Ca2OS [No. 166]; r²SCAN; volume: 18.2 Å3/atom
GaW2 [No. 140]; PBEsol; density of electronic states g(E) within roughly 0.2 eV on either side of the Fermi level: 0.669 states/eV per atom